DFT results

MgGeP2 [I-42d] by GGA-PBE → hole mass (harmonic mean over directions) 0.277 m_e
In3NPAs [P3m1] by GGA-PBE → density of states within about 0.2 eV of the Fermi level 0.116 states/eV per atom
Be2BiI [P3m1], (11-20) surface, 8.2 Å film by GGA-PBE (remark: doubtful: the cells may differ in a second way, such as a distortion that only some of them made, so their differences needn't come from the stated change) → ionization potential 4.13 eV
HfZr₂N₃ (001) [I4/mmm], 13.6 Å film by PET-OMat-S (machine-learned potential) → surface energy 1.26 J/m2
BaZnF₄ (010) [Cmc2₁], 7.3 Å film by r2SCAN+D3(BJ)-ATM → theoretical band gap 5.40 eV
NiAs-type NiBi (112̄0) [P6₃/mmc], 8.2 Å film by GGA-PBEsol → work function 4.37 eV
VO₂, (100) slab, about 11 Å thick by GGA-PBE → density of states within about 0.2 eV of the Fermi level 0.651 states/eV per atom
Na₂MoO₄ [I4₁/amd], W_{Mo}, 1 in 4 by r²SCAN (remark: doubtful) → mean distance from the doped site to its 4 nearest neighbours 1.794 Å
ordered W₀.₅Mo₀.₅Te₂ [Pm], two-dimensional crystal, 1 layer by PBE+D3(BJ) → work function 4.43 eV
zinc-blende Si₀.₅Ge₀.₅ (110), 5.9 Å film, hydrogen-capped by GGA-PBEsol → ionization potential 4.67 eV
MoGe₂ [Pnma] by optB86b-vdW (remark: doubtful: it includes the strain energy of another functional's geometry) → formation energy -0.17 eV/atom
Hf5CN4 [R-3m], neutral N vacancy (site 2 of 2), 30-atom cell by GGA-PBE → mean outward shift of the defect site's first shell of neighbours 0.052 Å, largest shift of a host atom 0.074 Å